Calculated properties

r2SCAN run on Sr2LuRuO6 (P21/c), (111) surface finished: surface formation energy = 1.34 J/m^2